[DFT (r2SCAN)] orthorhombic AgPdPt2O6 (Cmmm): fractional change in magnetic moment per fractional change in volume = -0.53, bulk modulus (K) = 206 GPa
[r2SCAN+U] cubic CaAg3Ni4O12 (Im-3): fractional change in magnetic moment per fractional change in volume = 2.32, bulk modulus (K) = 179 GPa
[DFT (r2SCAN)] Hf2MoMn3 (R-3m): fractional change in magnetic moment per fractional change in volume = 2.35, bulk modulus (K) = 149 GPa
[DFT (r2SCAN)] tetragonal Y5Rh2Zn (I4/mcm): fractional change in magnetic moment per fractional change in volume = -2.89, bulk modulus (K) = 61.9 GPa
[DFT (r2SCAN)] hexagonal K3EuSi2O7 (P6_3/mmc): fractional change in magnetic moment per fractional change in volume = 0.16, bulk modulus (K) = 93.1 GPa
[DFT (r2SCAN)] hexagonal Zr6SiTe2 (P-62m): fractional change in magnetic moment per fractional change in volume = 0.81, bulk modulus (K) = 121 GPa
[DFT (r2SCAN)] orthorhombic FeCo2B (Pnma): fractional change in magnetic moment per fractional change in volume = 0.71, bulk modulus (K) = 233 GPa
[DFT (r2SCAN)] cubic Sr2Ir3O9 (I23): fractional change in magnetic moment per fractional change in volume = 0.06, bulk modulus (K) = 102 GPa
[r2SCAN+U] rhombohedral SrMn4O8 (R-3m): fractional change in magnetic moment per fractional change in volume = 0.39, bulk modulus (K) = 84.3 GPa
[DFT (r2SCAN)] orthorhombic LaY2Rh (Pnma): fractional change in magnetic moment per fractional change in volume = 1.53, bulk modulus (K) = 50.7 GPa
[DFT (r2SCAN)] tetragonal LaY2Mg3 (P4/mmm): fractional change in magnetic moment per fractional change in volume = 8.57, bulk modulus (K) = 38.2 GPa
[DFT (r2SCAN)] orthorhombic Y2CoRuAl (Imm2): fractional change in magnetic moment per fractional change in volume = 3.76, bulk modulus (K) = 93.2 GPa
[r2SCAN+U] rhombohedral Mg2FePtO6 (R3): fractional change in magnetic moment per fractional change in volume = 0.29, bulk modulus (K) = 167 GPa
[r2SCAN+U] trigonal MnIrAsO6 (P-31c): fractional change in magnetic moment per fractional change in volume = 0.75, bulk modulus (K) = 115 GPa
[DFT (r2SCAN)] rhombohedral Cu3CrO6 (R-3): fractional change in magnetic moment per fractional change in volume = 1.35, bulk modulus (K) = 181 GPa
[r2SCAN+U] cubic Sr2FeSnO6 (Fm-3m): fractional change in magnetic moment per fractional change in volume = 0.31, bulk modulus (K) = 159 GPa